wurtzite GaN alloyed with Li and Si at 4.17% and 8.33% of the cation sites, respectively, 0 GPa, Ga42Si4Li2N48 quasirandom supercell, single configuration by r2SCAN+rVV10 -> mean bond length of N 1.919 Å